Computed values

Ir2HgGa in P42/mmc was studied in PET-OMAD-S (machine-learned potential), where its G_H equals 63.30 GPa, its polycrystalline Young's modulus (Hill) equals 172.4 GPa, its highest Γ-point phonon frequency of the simulation cell equals 246.1 cm⁻¹, its ΔE vs. Fm-3m order equals -67.40 meV atom⁻¹, its Poisson's ratio (Hill) equals 0.362 and its speed of sound (longitudinal, polycrystalline) equals 4.056 km s⁻¹.